harmonic transition-state theory on r2SCAN+rVV10//rev-vdW-DF2 run on the reaction MoO2Cl2* → MoO2Cl* + Cl* on Mo(110) precovered with 5.3 Cl per nm², 1.12 nm² cell (remark: the same calculation in rev-vdW-DF2 missed its lab check on clean surfaces' barriers; the layer rearranges into a higher form than its reference, and a lower one may exist; an adsorbed state may be short-lived; it may split as it lands; may be too fast, as any rise to the separated fragments isn't counted) finished: 200 °C forward rate constant, log10(k/s⁻¹) = 10.9, 300 °C forward rate constant, log10(k/s⁻¹) = 11.2, 400 °C forward rate constant, log10(k/s⁻¹) = 11.5
r2SCAN+rVV10//rev-vdW-DF2 run on dissociation of adsorbed CH3I into adsorbed CH3 and I on the Hf/N-terminated HfN(100) surface (remark: the same calculation in rev-vdW-DF2 missed its lab check; no saddle, as the path falls straight to the products; a reactant or product has no intact minimum) finished: peak energy of the proposed reaction pathway with respect to the gaseous reactant = -1.19 eV
r2SCAN-D4/SMD//B3LYP-D4 run on Ga-O bond breaking by F⁻(aq) in Ga2O3 modeled as a GaF2(H2O)-OGa(OH)2(H2O) cluster, explicit solvation by 3 further H2O, 1 mol dm⁻³ etchant, mechanism in which the metal first coordinates the new ligand (remark: this method missed its lab check; the change with temperature is unreliable; the metal has fewer neighbors than in many solids, so may react far more easily than its film; the metal may hold too few waters; ωB97M-V's barriers on metals are below measured ones; forms with a further bridge, which can be much lower, were left out) finished: log10 of the per-bond transition state theory rate in s⁻¹ at 80 °C in 1 M etchant = 8.0
r2SCAN on r2SCAN+rVV10 geometries run on amorphous SiOCN (hydrogen content 11 at.%, cell composition Si40O40N18C10H14), one H2O molecule, at the bottleneck of one simulation cell, in a ring of 8 Si, 1 C, 2 N and 5 O atoms, centered 2.09 Å from the nearest atom of the unperturbed glass, shortest contact H–O 1.72 Å (remark: not checked against measurements; the glass is a bond-switching model; for the intact gas, which may also react with the glass) finished: activation energy of permeability (peak of the lowest-barrier path across the glass, gas-phase reference) = 0.02 eV, diffusion barrier (highest point on the lowest-barrier path through the glass, relative to the lowest-energy site) = 0.53 eV